Simulation summary

rev-vdW-DF2 predicts that PbSnSSe in Amm2 (-0.8% uniaxial strain along [100]) has a longest distance from Se to its first shell of neighbours of 3.008 Å and a mean transverse strain of 0.272 %. rev-vdW-DF2 gives Mo4SeTe7 in Pm (-2.4% biaxial strain in the (001) plane) a longest distance from Se to its first shell of neighbours of 2.550 Å and a strain normal to the (001) plane of 1.285 %. PBE+D3(BJ) predicts that HfZrS$_2$Se$_2$ in #8 (+2.25% uniaxial strain along [001]) has a longest distance from Se to its first shell of neighbours of 2.715 Å and a mean transverse strain of -0.397 %. PBE+D3(BJ) predicts that TaWSe$_4$ in #59 has a longest distance from Se to its first shell of neighbours of 2.593 Å. LDA gives CdZnSeTe in #25 (+1% biaxial strain in the (001) plane) a longest distance from Se to its first shell of neighbours of 2.611 Å and a strain normal to the (001) plane of -1.303 %. r2SCAN predicts that SnGeS$_3$Se in #1 (+1.5% biaxial strain in the (001) plane) has a longest distance from Se to its first shell of neighbours of 2.539 Å and a strain normal to the (001) plane of -1.746 %. PBE predicts that ZnHgSeTe in #25 (-1% biaxial strain in the (100) plane) has a longest distance from Se to its first shell of neighbours of 2.712 Å and a strain normal to the (100) plane of 0.836 %. PBE predicts that Cd$_2$SSe in #8 (+0.5% biaxial strain in the (100) plane) has a longest distance from Se to its first shell of neighbours of 2.680 Å and a strain normal to the (100) plane of -0.569 %. PBEsol gives CdMg$_3$S$_2$Se$_2$ in #35 (+0.75% biaxial strain in the (001) plane) a longest distance from Se to its first shell of neighbours of 2.620 Å and a strain normal to the (001) plane of -1.113 %. r2SCAN gives Cd3Zn2S3Se2 in Cm (+0.75% uniaxial strain along [001]) a longest distance from Se to its first shell of neighbours of 2.660 Å and a mean transverse strain of -0.218 %. PBE predicts that Mg$_6$SnZnSe$_8$ in #12 (-3% biaxial strain in the (001) plane) has a longest distance from Se to its first shell of neighbours of 2.885 Å and a strain normal to the (001) plane of 2.060 %. PBE predicts that CdZn$_3$S$_3$Se in #8 (+0.8% biaxial strain in the (001) plane) has a longest distance from Se to its first shell of neighbours of 2.511 Å and a strain normal to the (001) plane of -0.790 %. PBE+D3(BJ) gives TaW₂ReSe₈ in Pmm2 (uniaxial [001] strain of -0.8%) a longest distance from Se to its first shell of neighbours of 2.567 Å and a mean transverse strain of 0.133 %. r2SCAN predicts that Pb₄SSeTe₂ in Pmm2 (+1.6% biaxial strain parallel to (010)) has a longest distance from Se to its first shell of neighbours of 3.225 Å. PBEsol predicts that HfZrTi$_2$Se$_8$ in #25 has a longest distance from Se to its first shell of neighbours of 2.695 Å. PBEsol gives FeTi2S2Se2 in C2/m (at 20 GPa) a longest distance from Se to its first shell of neighbours of 2.510 Å and a change in volume of -12.01 %.